PW91 gives In2NTe in R-3m an average volume per atom of 21.5 A^3/atom.